Calculated properties

At the r²SCAN level, a 2D sheet of BN (boron nitride) (+1% biaxial strain in its plane) shows a lowest optical-branch frequency at the BZ center (negative for an imaginary mode) of 831.3 1/cm.
At the PET-OMat-S (machine-learned potential) level, Pb2TeS (R-3m) (+3% biaxial strain in the (0001) plane) shows a lowest optical-branch frequency at the BZ center (negative for an imaginary mode) of -47.31 1/cm.